Computed values

r2SCAN-D4/SMD//B3LYP-D4 run on SiF₃-OAl(OH)₃⁻ Si-O bond cleaved by HF in water (cluster model of Al silicate), 3 further explicit waters, etchant at 1 mol/L, associative path (remark: this method missed its lab check; includes the metal's uptake of water; the metal may hold too few waters; forms with a further bridge, which can be much lower, were left out) finished: Gibbs free energy of the reactant complex relative to the separated reactants at 25 °C = -5.4 kJ mol⁻¹, activation free energy from the separated reactants to the first transition state (Si–F bond formation) at 25 °C = 11.4 kJ mol⁻¹, Gibbs free energy of the first intermediate (adduct) relative to the separated reactants at 25 °C = -16.2 kJ mol⁻¹, ΔG(TS2, 2 H transfers) vs. separated reactants at 25 °C = -6.9 kJ mol⁻¹, ΔG(separated reactants → adduct Int2) at 25 °C = -9.3 kJ mol⁻¹, Gibbs free energy of TS3 (Si-O bond formation) relative to the separated reactants at 25 °C = 4.6 kJ mol⁻¹
CCSD(T) with a fixed core hole on r2SCAN+rVV10 geometries run on gaseous ethylmethylamine (HNEtMe), C atom (bonded to 2 H, N and C), isolated molecule finished: ΔE_B(C 1s) relative to C bound to 4 H in CH₄(g) = 0.46 eV
r2SCAN on r2SCAN+rVV10 geometries run on clean hexagonal La₂O₃(0001), surface O atom (bonded to 4 La; 0.8 Å below the adsorbate-free surface's top heavy atom; one of 2 alike) beside reacted NF3 (split into NO (with O from the slab, on La and O) and 3 × F (on La)), coverage 0.83 per nm² (remark: other products may be lower) finished: Q_Bader of O (ground state) = -1.36 e, range (max − min) of O 1s shifts over like atoms in the initial-state approximation = 0.06 eV
r2SCAN+rVV10 run on layered hexagonal phase of GaN containing lithium at 8.33% and zirconium at 16.7% of the cation sites, constrained to stay flat, stress-free, one quasi-random Ga36Zr8Li4N48 cell finished: mean Bader net atomic charge on gallium = 1.68 e, mean Bader net atomic charge on zirconium = 2.33 e, mean Bader net atomic charge on lithium = 0.88 e, mean Bader net atomic charge on nitrogen = -1.72 e
binary-encounter-Bethe (BEB) theory on G0W0 levels//ωB97X-D3(BJ) run on gaseous SiCl3(NEtMe), name: trichloro(ethylmethylamino)silane (remark: not checked against measurements) finished: ⟨σ_ion v⟩ for Maxwellian electrons at kT_e = 2 eV = 4.1e-16 m³/s, ⟨σ_ion v⟩ for Maxwellian electrons at kT_e = 3 eV = 3.9e-15 m³/s, ⟨σ_ion v⟩ for Maxwellian electrons at kT_e = 5 eV = 2.9e-14 m³/s, ⟨σ_ion v⟩ for Maxwellian electrons at kT_e = 10 eV = 1.6e-13 m³/s
rev-vdW-DF2 run on 2-atom Zn nanocluster on the Si(100)-(2×1) surface whose dimer atoms are each terminated by one H, lowest form found, unreacted with the surface (remark: the same calculation in r2SCAN+rVV10 missed its lab check) finished: energy gain per atom on clustering of isolated adatoms (positive if clustering is favourable) = 0.04 eV, binding energy of one atom to the rest of the adsorbed cluster, relative to an isolated adatom (positive if bound) = 0.08 eV, E_form per atom (vs. bulk metal) = 0.91 eV, E_b/n relative to isolated gas-phase atoms (positive = bound) = 0.20 eV
PBEsol on r2SCAN geometries run on In_W substitutional defect in amorphous Ni₅₅W₄₅, mean over sites (remark: not checked against measurements; a learned potential made the glass; some hops end in hardly any well; only 1 site gave a value; sites were chosen for an easy hop of the host's atom) finished: hopping barrier to a neighbouring vacant W site = 0.19 eV
r2SCAN with semicore states run on amorphous Ga-Zn mixed oxide with a molar Ga-to-Zn ratio of 1:1, O atom (bonded to 1 Ga and 2 Zn at 1.82 to 1.97 Å), defect-free, quenched sample 8 (remark: such values missed their lab check; a learned potential made the glass) finished: electric quadrupole coupling constant C_Q of the O-17 nucleus = 5.24 MHz
optB88-vdW//rev-vdW-DF2 run on H-precovered Ir(211) (5.5 H per nm²) with adsorbed IrF₆, 1.09 nm² cell (remark: the same calculation in rev-vdW-DF2 missed its lab check on clean surfaces) finished: energy of adsorption (negative = exothermic) = -2.27 eV
hybrid DFT (HSE06) run on monoclinic HfO₂ [P2₁/c], Ca_Hf-F_O associate, charge 0, spin 1/2, on the O site with 3 Hf at a mean 2.08 Å, about C1 symmetry, nucleus: O with 1 O at 2.13 Å and 4 Hf at 2.21 to 2.34 Å, 2.13 Å from the atom with the most spin (remark: this charge is never the stable one) finished: ¹⁷O isotropic hyperfine coupling constant = -69.9 MHz, ¹⁷O dipolar hyperfine coupling T (A∥ = a_iso + 2T) = -58.1 MHz, ¹⁷O C_Q = -5.65 MHz, asymmetry parameter of the electric-field-gradient (EFG) tensor = 0.04, spin density integrated over the atom's Voronoi cell = 0.354 electrons, net s-electron spin within the atom's projector augmented-wave sphere = 0.011 electrons
PBEsol ΔSCF on r2SCAN+rVV10 geometries run on clean C54 TiSi₂(001) surface, C atom (bonded to H and 2 C, and to Ti of the surface) of intact adsorbed RuCp2, coverage 0.64 per nm² (remark: its lab check passed, but had no case like this; the thin slab distorts; the surface is metastable, as it has a lower form; partly dissociated, with a bond stretched by over 18%; a bond of the surface opens) finished: C 1s core-level binding energy (CLBE, Fermi-level reference, aligned to one measured peak) = 283.79 eV
LC-ωPBE-D3(BJ)/SMD//B3LYP-D4 run on HF₂⁻-mediated Si–O bond scission in the SiO₂ model cluster SiF₃-OSiH₃ in water, no further explicit waters, etchant at 1 mol/L, associative path (remark: this method missed its lab check; the change with temperature is unreliable; with so few waters the barrier may be far off) finished: base-10 logarithm of the per-bond Eyring rate in s⁻¹ at 80 °C and an etchant concentration of 1 mol L⁻¹ = 3.9
RPBE//rev-vdW-DF2 run on reaction Al(CH3CH(CH2)CH3)3I* + ZrI3* → Al(CH3CH(CH2)CH3)2I* + Zr(CH3CH(CH2)CH3)I3* on Al-terminated D023-ZrAl3(110) (remark: this method puts whole depositions too far uphill; an adsorbate has partly split) finished: reaction energy E_rxn, non-interacting separate adsorbates = 0.03 eV
a collision-limit estimate on CCSD(T)//PBE0-D3(BJ) run on the gas-phase reaction Cr(CO)5(CNMe) → Cr(CO)4(CNMe) + CO, CNMe: methyl isocyanide (remark: not checked against measurements; the program warned about an electronic state) finished: log10 of an upper bound on the high-pressure rate constant in s⁻¹ at 200 °C = -0.4, log10 of an upper bound on the high-pressure rate constant in s⁻¹ at 300 °C = 2.9, log10 of an upper bound on the high-pressure rate constant in s⁻¹ at 400 °C = 5.2
hybrid DFT (HSE06) run on 4H-SiC, Be_Si-Cl_C associate, on the hexagonal site of C and the quasi-cubic site of Si, net spin 1 μB at charge 0 and 0 μB at charge -1 (remark: depends on the cell's size; such values missed their lab check) finished: E_rel (q = 0, from the q = -1 geometry) = 0.54 eV, S_HR in charge state 0, from the geometry of charge state -1 = 8.7, ħω_eff, charge state q = 0, along the 0/-1 configuration coordinate = 56 meV, E_rel (q = -1, from the q = 0 geometry) = 0.40 eV, S_HR in charge state -1, from the geometry of charge state 0 = 6.1, ħω_eff, charge state q = -1, along the 0/-1 configuration coordinate = 58 meV
rev-vdW-DF2 run on the reaction SiH2I2* → SiH2I* + I* on Si-terminated tetragonal MoSi2(112) precovered with 1.8 C6H6 per nm², 1.65 nm² cell (remark: not checked against measurements; an adsorbed state may be short-lived) finished: reaction energy E_rxn, non-interacting separate adsorbates = -1.16 eV